Computed values

Calculations on Ge₃SSeTe (#156) with DFT (PBEsol) yield a formation enthalpy of -0.19 eV per atom.

Calculations on an ultrathin sheet of arsenic with r2SCAN meta-GGA (remark: without LO-TO splitting) yield a maximum zone-center phonon frequency (no LO-TO splitting) of 317 cm⁻¹.